DFT results

Nb2PbC (P63/mmc) (on the lattice of Nb2GaC) was studied in DFT (LDA), where its mean density of states in a window of roughly ±0.2 eV centred on E_F equals 0.411 states/eV per atom.